Computed values

compound & space group & case & method & remark & result \\
\hline
LuO$_2$ & C2/m, no. 12 & calcium substitutional on lutetium, 1 in every 8 substituted & PET-OMat-S (machine-learned potential) & - & substitution energy 3.50 eV \\
Zr5Pb3 & P63/mcm & - & vdW-DF-C09 & - & density of states within about 0.4 eV of the Fermi level 0.722 states/eV per atom \\
Sr$_7$Ba$_2$ & P$\bar{3}$m1, no. 164 & neutral barium vacancy, cell size N$_{atoms}$ = 36 & HSE06 & - & density of states within about 0.4 eV of the Fermi level 1.284 states/eV per atom \\
hafnium triselenide & P2$_1$/m, no. 11 & aluminum substitutional on selenium (site 2 of 3), 1 in every 24 substituted & r2SCAN+D3(BJ) & - & lattice constant a 5.268 Å; lattice constant b 3.724 Å; lattice constant c 9.339 Å; mean distance from the doped site to its nearest neighbour 2.361 Å; change in volume per atom -2.988 % \\
(11$\bar{2}$0)-oriented NiCo$_2$VSi$_5$ surface & P3m1, no. 156 & t$_{film}$ = 7.5 Å & vdW-DF-C09 & - & work function 4.67 eV \\
PdRh$_3$ & I4/mmm, no. 139 & - & r2SCAN & - & lattice constant a 3.827 Å; lattice constant c 7.672 Å \\
RbCrF6 & R-3 & (11-20) surface, 7.5 Å film & r2SCAN & doubtful: it includes the strain energy of another functional's geometry & surface energy 0.11 J/m² \\
Ta2Nb5 & R-3m & - & LDA & - & density of states within about 0.2 eV of the Fermi level 1.450 states/eV per atom \\
Cu$_4$Pt$_3$ & R3, no. 146 & neutral interstitial boron, cell size N$_{atoms}$ = 28 & PBEsol & - & density of states within about 0.4 eV of the Fermi level 0.541 states/eV per atom \\
AlInS$_2$Se & Cmc2$_1$, no. 36 & two-dimensional structure, 1 layer thick & r2SCAN+D3(BJ) & - & ionization potential 7.03 eV \\
TaZr$_3$N & Pm$\bar{3}$m, no. 221 & - & HSE06 & - & calculated band gap 0.00 eV \\
(010)-oriented ordered AlAs$_{0.5}$Sb$_{0.5}$ surface & Pmc2$_1$, no. 26 & t$_{film}$ = 14.4 Å & r2SCAN & - & electron affinity 3.97 eV \\
γ-vanadium dihydride & Fm$\bar{3}$m, no. 225 & tungsten substitutional on vanadium, 1 in every 16 substituted & r2SCAN & - & density of states within about 0.4 eV of the Fermi level 0.501 states/eV per atom \\
Be$_2$BO$_3$F & R$\bar{3}$c, no. 167 & nitrogen substitutional on oxygen, 1 in every 18 substituted & r2SCAN & - & net spin moment of the cell 1 μB; largest spin moment on one atom 0.494 μB \\
Nb$_5$Ta$_4$Ti & P4/mmm, no. 123 & - & HSEsol+SOC & - & calculated band gap 0.00 eV \\
Ca2Pd4SnGe3 & P-4m2 & Si substituting for Ge (4-fold site), 1 in 12 & r2SCAN+SOC & - & density of states within about 0.4 eV of the Fermi level 0.456 states/eV per atom \\
tetragonal silver indium sulfide & - & tantalum substitutional on silver, 1 in every 10 substituted & r2SCAN+D3(BJ)-ATM & doubtful: the moment doesn't fit the electron count, so bands are partly filled on this k-mesh & net spin moment of the cell 1.259 μB; largest spin moment on one atom 0.526 μB \\
Ir$_2$WTi$_3$ & - & (110)-oriented film, ~9 Å slab cut parallel to {110} of the cubic parent structure, with Rh occupying the outermost Ir sites & rev-vdW-DF2 & - & work function 4.60 eV \\
WMo3 & Fm-3m & - & optB88-vdW & - & reflectance at 589 nm 58.30 %; refractive index at 589 nm 4.607; extinction coefficient at 589 nm 3.571; refractive index at 193 nm 0.785; extinction coefficient at 193 nm 3.000 \\
(100)-oriented Ag$_5$Pt$_6$ surface & C2/m, no. 12 & t$_{film}$ = 7.4 Å & r2SCAN+SOC & - & calculated band gap 0.00 eV \\
Al$_7$Nb$_4$Ta$_2$ & R$\bar{3}$m, no. 166 & - & PBEsol+DMFT & - & largest lasting moment of a d shell in the paramagnet 0.134 μB; largest instantaneous moment of a d shell 1.751 μB; mass enhancement of the quasiparticles 1.080 \\
CoCr$_3$ & Pm$\bar{3}$n, no. 223 & neutral chromium vacancy, cell size N$_{atoms}$ = 32 & PBEsol & - & density of states within about 0.4 eV of the Fermi level 1.387 states/eV per atom; spin polarisation near the Fermi level 0.85 %; net spin moment of the cell 8.47 μB; largest spin moment on one atom 0.654 μB \\
TiMo8 & I4/mmm & - & PBEsol & without LO-TO splitting & highest zone-center phonon frequency 284 cm⁻¹ \\
CoRh$_2$Ru & R$\bar{3}$m, no. 166 & - & r2SCAN & - & lowest optical phonon at the zone centre (negative if imaginary) 74.57 cm⁻¹ \\
CrRb$_2$H$_5$ & P4/mmm, no. 123 & cadmium substitutional on chromium, 1 in every 4 substituted & PBEsol & not the ground state; doubtful & calculated widest gap near the Fermi level 0.963 eV \\
(10$\bar{1}$0)-oriented Y$_3$CBi surface & P6$_3$/mmc, no. 194 & t$_{film}$ = 11.7 Å & HSEsol & - & calculated band gap 0.00 eV \\
(010)-oriented ordered Sn$_{0.5}$Ge$_{0.25}$Si$_{0.25}$ surface & P2$_1$/m, no. 11 & 4.3 Å thick hydrogen-passivated film & HSE06 & - & distance between the film's outermost nuclei other than H 2.126 Å; shortest distance between two atoms other than H 2.385 Å \\
purple gold (AuAl$_2$) & - & ruthenium substitutional on gold, 1 in every 8 substituted & PET-OMat-S (machine-learned potential) & - & substitution energy 0.02 eV \\
LuMnO3 & Pnma & Pb substituting for Mn, 12.5% Pb & PBEsol+DMFT & - & largest lasting moment of a d shell in the paramagnet 3.890 μB; largest instantaneous moment of a d shell 3.977 μB \\
δ-tungsten mononitride & - & rhodium substitutional on tungsten, 1 in every 18 substituted & HSE06 & - & density of states within about 0.4 eV of the Fermi level 0.342 states/eV per atom \\
Pd2NiF8 & C2/m & (100) surface, 8.9 Å film & SOGGA & not the ground state; doubtful & net magnetic moment 0.12 μB per atom \\
MnGeCl4 & C2/m & sheet, 2 layers & HSE06 & - & largest spin moment on one atom 4.613 μB \\